Compound  System  Method  Remark  Result
a-InGaZnO₄ at a low density of 4.75 g/cm³  O atom (bonded to 1 In, 1 Ga and 1 Zn at 1.81 to 2.14 Å), defect-free, melt-quenched sample 4  HSE06 on r2SCAN geometries  such values missed their lab check; a learned potential made the glass  ¹⁷O QCC (C_Q) 5.70 MHz
amorphous In-Zn oxide (In:Zn = 1:5)  O atom (bonded to 1 In and 3 Zn at 1.92 to 2.25 Å) (the lower in coupling of 2 such), defect-free, quenched sample 1  r2SCAN  such values missed their lab check; a learned potential made the glass  ¹⁷O QCC (C_Q) -2.63 MHz; electric field gradient asymmetry parameter 0.88
amorphous indium gallium zinc oxide with an atomic ratio of In:Ga:Zn = 2:1:3  O atom (bonded to 2 In and 2 Zn; 3.27 Å from the defect) at an O vacancy holding two H (charge +2; as one H on metal and a hydroxyl; the missing O was bonded to 1 In and 2 Zn; nearest metals Zn at 1.9 Å, In at 2.2 Å, Zn at 2.4 Å, In at 3.1 Å and Zn at 3.6 Å)  HSE06 on r2SCAN geometries  such values missed their lab check; a learned potential made the glass  ¹⁷O QCC (C_Q) 2.15 MHz
amorphous Ga₂O₃  O atom (bonded to 3 Ga; 2.81 Å from the defect) at an O vacancy (charge 0; the missing O was bonded to 3 Ga; nearest metals Ga at 1.6 Å, Ga at 1.6 Å, Ga at 3.0 Å, Ga at 3.1 Å and Ga at 3.8 Å)  r2SCAN  such values missed their lab check; a learned potential made the glass  ¹⁷O QCC (C_Q) 5.98 MHz; electric field gradient asymmetry parameter 0.19